DFT results

Crystal  Symmetry  Case  Theory  Result
galena (lead monosulfide)  Fm$\bar{3}$m, No. 225  neutral Pb vacancy defect, 32-atom simulation cell  DFT (PBEsol)  avg. 1NN radial relaxation around the defect (+ outward, − inward) 0.054 Å; max. displacement of host atoms 0.074 Å
epsilon-dititanium nitride  P4$_{2}$/mnm, No. 136  (001) surface, 4.6 Å slab  DFT (r2SCAN)  vacuum work function 3.43 eV
Co$_{4}$NbTa  F$\bar{4}$3m, No. 216  neutral Co vacancy defect, 24 atoms per supercell, pure elements as reference  PET-OMat-S (machine-learned potential)  E$_{form}$ 1.88 eV
GaInS$_{2}$  R3m, No. 160  2D sheet, 3L  rev-vdW-DF2  hole effective mass (harmonic mean over directions) 3.171 m_e